Calculated properties

With PBE, we obtain for a neutral Na interstitial in RbNaF₂ (R-3m, #166) (pure-element reservoirs, 28-atom supercell) a defect formation enthalpy ΔHf of 2.1 eV.

Calculations on the (001) surface of cadmium antimonide (Pbca, #61) (8.5 Å thick film) with WC yield an ionisation energy of 4.4 eV.

With r2SCAN, we obtain for MgCdZn₂S₄ (P3m1, #156) an a-axis lattice constant of 3.936 Å and a unit-cell edge length c of 12.96 Å.

With BLYP, we obtain for a neutral Si-site vacancy in GeSi₂C₂Sn (I-4m2, #119) (pure-element reservoirs, 30-atom supercell) (remark: doubtful: it includes the strain energy of another functional's geometry) a defect formation enthalpy ΔHf of 0.0 eV.

Calculations on a neutral Ge-site vacancy in Ti₂SiGe (Pmmm, #47) (32-atom simulation cell) with PBE yield a mean outward displacement of first-shell atoms from the defect site of -0.042 Å and a maximum host-atom displacement Δr_max of 0.093 Å.

Calculations on the (100) surface of SnGeO₄ (Cmmm, #65) (12.9 Å thick film) with HSE06 yield a calculated bandgap energy of 2.2 eV.

Calculations on the (110) surface of RuCoNiGe₆ (Imm2, #44) (13.1 Å thick film) with PBEsol yield an average nearest-neighbor distance of 2.404 Å, a slab thickness between the outermost nuclei of 11.24 Å and a closest atom–atom distance of 2.365 Å.

With r2SCAN, we obtain for the (110) surface of rock-salt zinc oxide (Fm-3m, #225) (15.1 Å thick film) an ionisation energy of 5.3 eV. Measurements on ZnO (P63mc) find an ionisation energy of 7.3 eV (n-type, depends on adsorbed gases).

With SevenNet-0 (machine-learned potential), we obtain for Si substituting for Ga in Al2InGaO6 (R3) (1 in 4) a substitution energy of -1.4 eV.

With PBE, we obtain for the (100) surface of Cu₂TlSe₂ (I4/mmm, #139) (3.8 Å thick film) (remark: doubtful: it includes the strain energy of another functional's geometry) an E_surf of 0.3 J/m^2.

With PBE+D3(BJ), we obtain for Te substituting for Se (next to 3 Mo) in TaMoS2Se2 (P3m1) (1 in 8) an a-axis lattice constant of 3.301 Å, a unit-cell edge length c of 12.37 Å, an average nearest-neighbor distance at the 3-coordinate dopant site of 2.707 Å and a relative change in mean atomic volume of 1.230 %.

Calculations on the (010) surface of Ga3AlP2As2 (Cm) (5.9 Å film) with RPBE yield an ionisation energy of 5.1 eV.

Calculations on silicon-XII with HSE06 yield a calculated bandgap energy of 0.2 eV. In experiments on Si (cubic, Fd-3m), the band gap is 1.12 eV (298 K).

Calculations on the (11-20) surface of GaAl₄P₃As₂ (R3m, #160) (3.9 Å thick film) with PET-OMAD-S (machine-learned potential) yield an E_surf of 0.7 J/m^2.

Calculations on Sn₅Si₃ (P-43m, #215) with SevenNet-l3i5 (machine-learned potential) yield a bulk modulus B of 47 GPa.

With r2SCAN, we obtain for the (110) surface of δ-titanium hydride (4.6 Å thick film) an E_surf of 1.7 J/m^2.

With mBJ, we obtain for a neutral N-site vacancy in Y₃AlN₄ (P-43m, #215) (32-atom simulation cell) a calculated gap between the highest occupied and lowest unoccupied levels of 0.732 eV.

Calculations on a neutral Bi-on-Te antisite in Bi4Te2Se (R-3m) (28-atom cell, from the pure elements) with PET-OMat-S+D3(BJ) (machine-learned potential) yield a defect formation enthalpy ΔHf of 0.4 eV.

Calculations on a neutral Si-site vacancy (site 6 of 6) in Pt₅Ni₃Ge₂Si₆ (Pm, #6) (32-atom simulation cell) with r2SCAN yield a DOS near EF (about ±0.4 eV) of 0.251 states/eV per atom.

With PBE, we obtain for the (110) surface of Ba₂ZnMoO₆ (Fm-3m, #225) (11.6 Å thick film) an ionisation energy of 5.4 eV.

Calculations on the (0001) surface of WMo₃ (R-3m, #166) (4.6 Å thick film) with PBE yield a DOS near EF (about ±0.2 eV) of 0.708 states/eV per atom.

Calculations on the (010) surface of Ag2S (Cmcm) (13.9 Å film) with vdW-DF-cx yield a CBM depth below vacuum of 4.6 eV. When Ag2S (P21/c) is measured, the electron affinity is 3.66 eV.

Calculations on the (11-20) surface of CoRhAl (P3m1, #156) (5.4 Å thick film) with AM05 yield an E_surf of 2.4 J/m^2.

Calculations on Ca₄SeO₃ (Pm-3m, #221) with MACE-MPA-0 (machine-learned potential) yield a volume per atom of 18 Å³ per atom.

With PBE+D3(BJ), we obtain for a sheet of Hf2Te3S3 (Pm) (1 layer) a work function φ of 4.8 eV.

With HSE06@PBE, we obtain for SnSiGeO₆ (P1, #1) a calculated bandgap energy of 4.9 eV.

With r²SCAN+D3(BJ)-ATM, we obtain for a sheet of TaSnS4 (P2/m) (1 layer) a work function φ of 5.6 eV.

With PBE, we obtain for a Ge atom occupying an Al lattice site (site 2 of 4) in Al₇P₃As₄ (C2, #5) (1 in every 14 substituted) (remark: doubtful) a net spin magnetic moment per cell of 0.374 μB and a largest atomic spin magnetic moment of 0.049 μB.

With PET-MAD-S 1.6 (machine-learned potential), we obtain for a neutral Ta vacancy (site 4 of 4) in Ta4C3 (R3m) (28-atom cell, C-rich) a defect formation enthalpy ΔHf of 4.1 eV.

With PBEsol+D3(BJ), we obtain for an atomically thin sheet of 1T-tin disulfide (1 ML) an energy of cleavage of 0.5 J/m^2.

With r²SCAN+D3(BJ), we obtain for an atomically thin sheet of beta-magnesium chloride (P-3m1, #164) (2-layer slab) a calculated bandgap energy of 6.8 eV. Experiment gives bulk MgCl2 (R-3m) a band gap of 9.2 eV.

Calculations on a Hf atom occupying a Sb lattice site (site 1 of 2) in GeBi₂Sb₂Te₇ (P3m1, #156) (1 in every 6 substituted) with LDA (remark: doubtful: it includes the strain energy of another functional's geometry) yield a substitution energy of -0.7 eV.